Within PET-OMat-S (machine-learned potential), Co2MgSi [Fm-3m] is found to have a GH of 82.37 GPa, a Hill-averaged Young's modulus of 211.5 GPa, a C11 of 247.6 GPa, a C12 of 121.0 GPa, a C44 of 98.23 GPa and a Hill-averaged Poisson ratio of 0.284.

Within PBEsol, In2GaPAs2 [I-4m2] is found to have a GH of 32.56 GPa, a Hill-averaged Young's modulus of 83.30 GPa, a C11 of 112.3 GPa, a C12 of 27.12 GPa, a C13 of 48.51 GPa and a C33 of 93.25 GPa.

Al6P2AsSb3 [P3m1] was studied in SevenNet-l3i5 (machine-learned potential), where its GH equals 25.62 GPa, its Hill-averaged Young's modulus equals 66.91 GPa, its C11 equals 91.98 GPa, its C12 equals 39.31 GPa, its C13 equals 37.99 GPa and its C33 equals 102.3 GPa.

Within CHGNet 0.3.0 (machine-learned potential), Ba3ScFe2O9 [P-3m1] is found to have a GH of 45.91 GPa, a Hill-averaged Young's modulus of 119.7 GPa, a C11 of 166.6 GPa, a C12 of 71.34 GPa, a C13 of 64.68 GPa and a C33 of 182.0 GPa.